Task: estimate the r2SCAN meta-GGA result for BaTiN₂ (I-42d) (pressure: 20 GPa) (remark: without LO-TO splitting).
Answer: highest Γ-point phonon frequency 932 cm-1